| Compound | System | Theory | Computed zone-center energy gap in a periodic sheet of 94 atoms [eV] |
|---|---|---|---|
| one HCl molecule on free-standing monolayer h-BN with a ten-atom hole (two fused rings) whose 8 rim atoms each carry one H | the relaxed defect's two sides differ, and one is called the upper, in its physisorption well on the way out below | HSE06-D3(BJ) on r2SCAN+rVV10 geometries | 5.46 |